formula; space group; system; functional; remark; isotropic ⁹¹Zr hyperfine coupling a [MHz]
m-zirconium(IV) oxide; -; Ca atom occupying a Zr lattice site (Ca_{Zr}), charge -1, spin 1/2, about C1 symmetry, nucleus: Zr with 7 O at 2.05 to 2.26 Å, 4.77 Å from the atom with the most spin; r2SCAN on HSE06 geometries; "this charge is never the stable one; the isotropic part is numerically unsure by about 3 MHz; the isotropic part lacks core polarization; in a test radical the isotropic part was over 25% off the all-electron value"; -1.31
HfZrO4; Pc; Ga on Hf's site next to N on O's site, polar orthorhombic phase, Hf and Zr in alternate (001) planes, charge +3, spin 1/2, on the O site with 1 Hf and 2 Zr at a mean 2.11 Å, about C1 symmetry, nucleus: Zr with 7 O at 2.03 to 2.36 Å, 3.31 Å from the atom with the most spin; PBEsol on HSE06 geometries; "the isotropic part is numerically unsure by about 3 MHz; the isotropic part lacks core polarization"; -14.4